## gas-phase dissociative ionization e⁻ + BMeI → BMe⁺ + I + 2 e⁻
r²SCAN-D4//ωB97X-D3(BJ) results
remark: not checked against measurements
thermochemical reaction threshold ΔE(0 K): 11.28 eV

## the gas-phase dissociative electron attachment e⁻ + GaCl3(SMe2) → GaCl2(SMe2)⁻ + Cl
ωB97M-V//ωB97X-D3(BJ) results
remark: not checked against measurements
thermochemical reaction threshold ΔE(0 K): 1.82 eV

## gas-phase DEA reaction ZnCl(NH2) + e⁻ → Zn(NH2)⁻ + Cl
B2GP-PLYP-D3(BJ)//ωB97X-D3(BJ) results
remark: not checked against measurements
thermochemical reaction threshold ΔE(0 K): 3.36 eV

## S⁻ production by DEA to gas-phase MoSF4 with MoF4 as the neutral fragment
B2GP-PLYP-D3(BJ)//ωB97X-D3(BJ) results
remark: not checked against measurements
thermochemical reaction threshold ΔE(0 K): 2.11 eV

## electron-induced dipolar dissociation of gaseous CoF(OH) into CoF⁺ and OH⁻
B2GP-PLYP-D3(BJ)//ωB97X-D3(BJ) results
remark: not checked against measurements; an electronic state is unsure
thermochemical reaction threshold ΔE(0 K): 11.14 eV

## Cl⁻ production by DEA to gas-phase WCl2 with WCl as the neutral fragment
CCSD(T)//ωB97X-D3(BJ) results
remark: not checked against measurements; a ground state's spin is unsure
thermochemical reaction threshold ΔE(0 K): 0.96 eV

## the gas-phase ion-pair formation e⁻ + AlMe(NHtBu) → AlMe⁺ + NHtBu⁻ + e⁻
B2GP-PLYP-D3(BJ)//ωB97X-D3(BJ) results
remark: not checked against measurements
thermochemical reaction threshold ΔE(0 K): 9.71 eV

## the gas-phase dissociative ionization e⁻ + MoO2(OMe)2 → MoO(OMe)2⁺ + O + 2 e⁻
CCSD(T)//ωB97X-D3(BJ) results
remark: not checked against measurements; some of this molecule's thresholds have a large triples correction
thermochemical reaction threshold ΔE(0 K): 13.79 eV